First-principles data

compound & case & method & remark & result \\
\hline
the reaction H2* → 2 H* on Rh(211) precovered with 2.2 (Cp) per nm² & 1.78 nm² cell & RPBE//rev-vdW-DF2 & the layer rearranges into a higher form than its reference, and a lower one may exist & reverse barrier referenced to the products adsorbed separately 1.50 eV; transition-state level on the energy profile, with the gas-phase reactant as zero 0.88 eV \\
Cl elimination from adsorbed CoCl2 to adsorbed CoCl on Si-terminated CoSi2(111) already carrying 9.0 Cl/nm² & 1.12 nm² cell & RPBE//rev-vdW-DF2 & the surface itself rearranges; the layer rearranges into a higher form than its reference, and a lower one may exist; the saddle has no imaginary mode on a rigid slab; may include a further rebuilding of the surface; the saddle is mainly another motion than the bond's breaking & reverse barrier referenced to the products adsorbed separately 0.74 eV \\
reaction SiH2I2* → SiHI2* + H* on Ni-terminated δ-Ni2Si(100) (axes b < a < c) precovered with 5.7 I per nm² & 1.05 nm² cell & r2SCAN+rVV10//rev-vdW-DF2 & the same calculation in rev-vdW-DF2 missed its lab check on clean surfaces' barriers & reverse barrier referenced to the products adsorbed separately 0.69 eV; transition-state level on the energy profile, with the gas-phase reactant as zero -0.92 eV; E_TS(covered) − E_TS(clean), both relative to the gas phase 1.84 eV \\
the reaction SiH2Cl2* → SiH2Cl* + Cl* on Ni/Si-terminated NiSi(111) precovered with 1.9 dmap per nm² & 1.54 nm² cell, dmap: 1-dimethylamino-2-propoxide & optB88-vdW//rev-vdW-DF2 & the same calculation in rev-vdW-DF2 missed its lab check on clean surfaces' barriers; the layer has a lower arrangement that the search missed; the barrier may be too high, as the path starts above the reactants' lowest state; only an estimate, as no saddle converged & reverse barrier referenced to the products adsorbed separately 1.96 eV; transition-state level on the energy profile, with the gas-phase reactant as zero 0.14 eV \\
dissociation of adsorbed N2O into adsorbed NO and N on (CH3)3CN-precovered Mo(110) (2.9 (CH3)3CN per nm²) & 1.75 nm² cell & rev-vdW-DF2 & this method missed its lab check on clean surfaces' barriers & reverse barrier referenced to the products adsorbed separately 2.62 eV; transition-state level on the energy profile, with the gas-phase reactant as zero -2.38 eV \\
Si3H8* dissociation into SiH3SiHSiH3* and H* on Si-terminated Mo3Si(110) with 8.9 preadsorbed Cl atoms per nm² & 1.35 nm² cell & rev-vdW-DF2 & this method missed its lab check on clean surfaces' barriers; the layer rearranges into a higher form than its reference, and a lower one may exist; the saddle has no imaginary mode on a rigid slab; the barrier may be too low, as DFT didn't follow the whole path; the saddle is mainly another motion than the bond's breaking & reverse barrier referenced to the products adsorbed separately 1.82 eV \\
the reaction SiHCl3* → SiHCl2* + Cl* on Si-terminated tetragonal WSi2(112) precovered with 14.5 Si per nm² & 1.24 nm² cell & rev-vdW-DF2 & this method missed its lab check on clean surfaces' barriers; the surface itself rearranges; an adsorbed state may be short-lived; the search may have missed a lower arrangement of the layer; the saddle is mainly another motion than the bond's breaking & reverse barrier referenced to the products adsorbed separately 1.76 eV \\
reaction SiH3CH3* → CH3* + SiH3* on Si-terminated PtSi(011) (axes b < a < c) precovered with 3.8 CH3 per nm² & 1.58 nm² cell & RPBE//rev-vdW-DF2 & - & reverse barrier referenced to the products adsorbed separately 2.75 eV; transition-state level on the energy profile, with the gas-phase reactant as zero 1.85 eV \\
Si3H8* → SiH3SiH2SiH2* + H* on NbSi2(10-12), Si-terminated, 7.8 CH3 nm⁻² precoverage & 1.53 nm² cell & RPBE//rev-vdW-DF2 & the surface itself rearranges; an adsorbed state may be short-lived; may include a further rebuilding of the surface; getting through the layer probably has a higher barrier & reverse barrier referenced to the products adsorbed separately 0.38 eV \\
dissociation of adsorbed CH3CH2I into adsorbed CH2CH2I and H on CO-precovered Ru(0001) (9.8 CO per nm²) & 1.02 nm² cell & optB88-vdW//rev-vdW-DF2 & the same calculation in rev-vdW-DF2 missed its lab check on clean surfaces' barriers; an adsorbed state may be short-lived; only an estimate, as no saddle converged; further bonds break past the saddle & reverse barrier referenced to the products adsorbed separately 0.44 eV \\
HCHO* → CH2* + O* on Cp-precovered Ir(111) (1.9 Cp/nm²) & 1.61 nm² cell & optB88-vdW//rev-vdW-DF2 & the same calculation in rev-vdW-DF2 missed its lab check on clean surfaces' barriers; an adsorbed state may be short-lived; the layer has a lower arrangement that the search missed & reverse barrier referenced to the products adsorbed separately 1.10 eV \\
CO dissociation to C* + O* on Co/Si-terminated CoSi(100) at 3.4 CO nm⁻² precoverage & 1.17 nm² cell & r2SCAN+rVV10//rev-vdW-DF2 & the same calculation in rev-vdW-DF2 missed its lab check on clean surfaces' barriers; the surface itself rearranges; the energy of spin polarization is rev-vdW-DF2's; the slab's lower magnetic state isn't used & reverse barrier referenced to the products adsorbed separately 1.32 eV \\
SiH3CH3* → SiH2CH3* + H* on Si-terminated IrSi(011) (b < a < c) with 7.6 Si nm⁻² preadsorbed & 1.57 nm² cell & RPBE//rev-vdW-DF2 & - & reverse barrier referenced to the products adsorbed separately 1.23 eV; transition-state level on the energy profile, with the gas-phase reactant as zero 0.55 eV \\